DFT results

Formula, Space group, System, Functional, Remark, Result
amorphous phase of In-Ga-Zn-O with 2:3:1 cation stoichiometry, -, "O atom (neighbours Ga at 1.84 Å (which has 4 O), Ga at 1.85 Å (4 O), In at 2.25 Å (6 O); 2.57 Å from the defect) at interstitial H (charge -1; as H on metal; nearest metals Ga at 1.5 Å, Ga at 2.4 Å, Ga at 2.8 Å, Ga at 3.1 Å and Ga at 3.3 Å)", r2SCAN ΔSCF, "not checked against measurements; a learned potential made the glass; usually not the lowest form at this charge; includes a lasting rearrangement of the glass; without the cell's charged background, about 0.2 eV higher per unit of positive charge", core-electron binding energy shift ΔCEBE of O 1s from the O mean in the defect-free film -0.20 eV
HfZrO4, Pc, "Sr on Hf's site next to Y on Hf's site, polar orthorhombic phase, Hf and Zr in alternate (001) planes, charge -1, atom: O with 1 O at 1.49 Å, 1 Zr at 2.14 Å, 1 Y at 2.24 Å and 1 Sr at 2.48 Å, 2.2 Å from the defect", PBEsol ΔSCF on r2SCAN geometries, "such values missed their lab check; less sure, as charge may have moved towards the hole", O 1s binding energy shift with respect to the corresponding site in the pristine bulk 2.55 eV; O 1s XPS chemical shift vs. the mean of all oxygen sites in the defect-free crystal 2.32 eV